DFT results

* NbRuO4 (#14): PBE ρ 6.889 g/cm3, average nearest-neighbor distance 2.033 Å, lattice constant a 4.990 Å, cell length b 4.982 Å, cell length c 5.003 Å, angle between the a and c axes of the conventional cell 90.26 deg
* GeSi2N4 (#74), neutral Si-on-Ge antisite (SiGe), 28-atom cell, from the pure elements: SevenNet-0 (machine-learned potential) formation energy E_f -2.58 eV
* InGaAl2N4 (P-42m), Si substituting for Al, 1 in 8: PBEsol substitution energy 1.55 eV
* FeNiB (#69): PBEsol cell volume per atom 8.6 Å³ per atom
* W2S3Te (#156), neutral Cu interstitial (Cu_{i}), 24-atom cell: LDA (remark: doubtful) total spin moment per cell 0.066 Bohr magnetons, maximum local spin moment 0.015 Bohr magnetons
* HfSeTe (#156), 2D form, 1 layer: PBE+D3(BJ) cleaving energy 0.45 J/m2
* Pt2GeSi (#31), (100) facet, 5.4 Å film: revPBE density of states within about 0.2 eV of the Fermi energy 0.425 states/eV per atom
* antifluorite Na2Te, (311) facet, 8.7 Å film: LDA EA 2.45 eV
* BaCo2As2 (I4/mmm): PBEsol total magnetic moment per atom 0.13 μB/atom
* SrZrTe6 (#38): PBE density of states within about 0.2 eV of the Fermi energy 0.392 states/eV per atom
* NaLaAg2Zn2 (Cm), (010) surface, 9.3 Å film: PBEsol calculated energy gap 0.00 eV
* Cd2Zn2SnGeO8 (#25): MACE-MPA-0+D3(BJ) (machine-learned potential) heat of formation -1.58 eV/atom